First-principles data

With r2SCAN meta-GGA, we obtain for K3MnCrO8 (R3m) a bandgap pressure coefficient α_P of -19.7 meV/GPa, a calculated derivative of the band gap with respect to ln V of 0.61 eV, a calculated V(∂E_g^dir/∂V) of 0.56 eV and an incompressibility K of 30.8 GPa.
Calculations on La5Sn3I (P63/mcm) with r2SCAN meta-GGA yield a ρλ figure of merit along the worst transport axis of 99.0 ×10⁻¹⁶ Ω m² and a charge-current spin polarization P_j of 91 %.